When ScAlN2 [R3m] (+3% biaxial strain in the (0001) plane) is calculated with hybrid DFT (HSE06), the computed Eg^dir is 4.242 eV.
When TaZrScO6 [P4_2nm, #102] (+2.4% biaxial strain parallel to (001)) is calculated with LMBJ, the computed Eg^dir is 4.597 eV.